DFT results

Task: estimate the DFT (r2SCAN) result for tetragonal SrCaAg2 [P4/mmm].
Answer: magnitude of C_Q(Ca) 1.38 MHz, highest Ca NQR frequency 0.295 MHz, principal EFG component V_zz at the Ag site -0.83 ×10²¹ V/m² and asymmetry parameter η of the Ag EFG tensor 0.00

Q: What does DFT (r2SCAN) give for rhombohedral LaPdPt2 [R-3m]?
A: The CIELAB lightness is 81, the colour parameter a* is 1, the b* is 4 and the CIELAB chroma C* is 4.

Q: What does DFT (r2SCAN) give for monoclinic Y2CuS4 [P21/c]?
A: The C11 is 124 GPa, the C12 is 56.9 GPa, the C13 is 55.4 GPa, the C22 is 153 GPa, the C23 is 37.5 GPa and the C33 is 83.1 GPa.

Task: estimate the r2SCAN+rVV10 result for tetragonal SbCl4F [I-4].
Answer: ΔE_hull 0.0 meV per atom, E_coh 2.72 eV atom⁻¹, theoretical density 2.96 g/cc and formation enthalpy with spin-orbit coupling -1.226 eV atom⁻¹

Task: estimate the r2SCAN+rVV10 result for Ba3AsAt2 [C2/m].
Answer: principal EFG component V_zz at the As site 1.05 ×10²¹ V/m², asymmetry parameter η of the As EFG tensor 0.10, magnitude of C_Q(As) 7.86 MHz and highest As NQR frequency 3.94 MHz

Task: estimate the DFT (r2SCAN) result for orthorhombic Tm3Pt [Pnma].
Answer: Tm 5d partial density of states at the Fermi level per eV per Tm atom 0.98 and Pt 5d partial density of states at the Fermi level per eV per Pt atom 0.15

Task: estimate the r2SCAN+rVV10 result for rhombohedral CoPt3O8 [R-3m].
Answer: electron DOS effective mass 10 mₑ, effective density of states in the conduction band at 300 K 8.3e+20 cm^-3, energy separation to the next conduction band of the same spin 0.96 eV, hole effective mass 2.6 mₑ, density of states effective mass of holes 5.4 mₑ and valence-band effective DOS at 300 K 3.2e+20 cm^-3

Q: What does DFT (r2SCAN) give for orthorhombic Sr4Pd3Ge [Pmm2]?
A: The ΔH_f is -0.62 eV atom⁻¹.

Task: estimate the r2SCAN+U result for monoclinic FrPu2Cl6 [C2/m].
Answer: average Fr Bader charge 0.92 e, average Pu Bader charge 1.84 e and average Cl Bader charge -0.77 e

Q: What does DFT (r2SCAN) give for tetragonal BaCa4Au5 [P4/mmm]?
A: The C11 is 73.7 GPa, the C12 is 39.1 GPa, the C13 is 38.7 GPa, the C33 is 78.6 GPa, the C44 is 21.7 GPa and the C66 is 20.9 GPa.

Task: estimate the DFT (r2SCAN) result for hexagonal LaCuP [P-6m2].
Answer: total magnetic moment per atom 0.21 μB/atom

Q: What does DFT (r2SCAN) give for monoclinic RaBe(PO4)F [Cc]?
A: The electron DOS effective mass is 0.42 mₑ, the effective density of states in the conduction band at 300 K is 6.9e+18 cm^-3, the gap to the next-higher conduction band is 1.44 eV, the hole effective mass is 9.4 mₑ, the density of states effective mass of holes is 18 mₑ and the valence-band effective DOS at 300 K is 1.9e+21 cm^-3.

Task: estimate the DFT (r2SCAN) result for hexagonal Ca2CuZn2As3 [P63/mmc].
Answer: magnitude of C_Q(Cu) 50.1 MHz, highest Cu NQR frequency 25.1 MHz, principal EFG component V_zz at the Zn site 0.94 ×10²¹ V/m², asymmetry parameter η of the Zn EFG tensor 0.00, magnitude of C_Q(Zn) 2.77 MHz and highest Zn NQR frequency 0.832 MHz

Q: What does r2SCAN+rVV10 give for trigonal Rb3Np2PuTe6 [P-31m]?
A: The in-plane (ab) electron effective mass is 36 mₑ and the electron effective mass m_e* along the c direction is 42 mₑ.

Task: estimate the r2SCAN+rVV10 result for monoclinic CaBiBS4 [C2/m].
Answer: electron effective mass m* 0.47 mₑ

Q: What does r2SCAN+U give for orthorhombic K2Cu(CO3)2 [Fdd2]?
A: The average K Bader charge is 0.88 e, the average Cu Bader charge is 1.23 e, the average C Bader charge is 2.35 e and the average O Bader charge is -1.28 e.

Task: estimate the r2SCAN+U result for triclinic MgV5O12 [P1].
Answer: principal EFG component V_zz at the Mg site 1.05 ×10²¹ V/m², asymmetry parameter η of the Mg EFG tensor 0.94, magnitude of C_Q(Mg) 5.05 MHz and highest Mg NQR frequency 1.35 MHz

Task: estimate the DFT (r2SCAN) result for tetragonal Y2ScGa9 [P4/mmm].
Answer: ε″ (interband, 3 eV) 14 and ε″ (interband, 5 eV) 7.6

Q: What does DFT (r2SCAN) give for tetragonal YAuGa6 [P4/mmm]?
A: The abs. cross section per particle volume (small sphere in water, 400–700 nm) is 10 μm²/μm³ and the abs. cross section per particle volume (small sphere in water, 700–1350 nm) is 3.5 μm²/μm³.

Q: What does DFT (r2SCAN) give for tetragonal Zr2Pd2Ag2InAl [P-4m2]?
A: The magnitude of C_Q(Al) is 1.12 MHz and the highest Al NQR frequency is 0.337 MHz.

Task: estimate the DFT (r2SCAN) result for SrFePdAl5 [Imm2].
Answer: distance between the nearest iron and aluminum atoms 2.32 Å, distance between the nearest palladium and aluminum atoms 2.41 Å and distance between the nearest strontium and iron atoms 3.31 Å

Task: estimate the r2SCAN+rVV10 result for monoclinic Sm2NBr2Cl [C2/m] (remark: 4f levels left out).
Answer: ΔE_hull 8 meV per atom and theoretical density 5.70 g/cc

Q: What does DFT (r2SCAN) give for monoclinic La3Pd7Ge4 [C2/m]?
A: The reflectivity at 450 nm is 48 %, the reflectivity at 550 nm is 50 %, the reflectivity at 633 nm is 48 % and the reflectivity at 650 nm is 48 %.

Task: estimate the r2SCAN+rVV10 result for triclinic C9H10NO12Tb [P-1].
Answer: principal EFG component V_zz at the N site -8.18 ×10²¹ V/m², asymmetry parameter η of the N EFG tensor 0.29, magnitude of C_Q(N) 4.04 MHz and highest N NQR frequency 3.32 MHz

Task: estimate the DFT (r2SCAN) result for La2AuAl6Si4 [R-3m].
Answer: ε″ (interband, 3 eV) 18 and ε″ (interband, 5 eV) 9.0

Task: estimate the DFT (r2SCAN) result for tetragonal Ti2NbAuC [P4/mmm].
Answer: ω_p 2.81 eV, rms Fermi velocity ⟨v_F²⟩^(1/2) 2.33 ×10⁵ m/s, ρ_0 × λ 17.7 ×10⁻¹⁶ Ω m², plasma frequency along the direction where it is lowest 2.56 eV, maximum plasma frequency 3.25 eV and resistivity–mean free path product along the best axis 15.4 ×10⁻¹⁶ Ω m²

Q: What does r2SCAN+SOC give for triclinic C8H14N4S [P-1]?
A: The r2SCAN E_g w/ SOC is 3.56 eV.

Q: What does r2SCAN+rVV10 give for monoclinic Cs3Rb2KI6 [C2/m]?
A: The ΔH_f is -1.73 eV atom⁻¹.

Task: estimate the DFT (r2SCAN) result for tetragonal Sr10Ge6F [I-42m].
Answer: ΔH_f -0.98 eV atom⁻¹

Task: estimate the DFT (r2SCAN) result for Yb4Mg3H14 [P-62m].
Answer: principal EFG component V_zz at the Mg site 1.66 ×10²¹ V/m², asymmetry parameter η of the Mg EFG tensor 0.57, magnitude of C_Q(Mg) 7.98 MHz and highest Mg NQR frequency 2.27 MHz

Task: estimate the DFT (r2SCAN) result for tetragonal MgNi2P2 [I4/mmm].
Answer: smallest phosphorus–phosphorus separation d_min 2.17 Å, distance between the nearest nickel and phosphorus atoms 2.23 Å and distance between the nearest magnesium and phosphorus atoms 2.91 Å

Task: estimate the DFT (r2SCAN) result for LaRh6Bi4 [P-6m2].
Answer: cell volume per atom 19.9 Å3/atom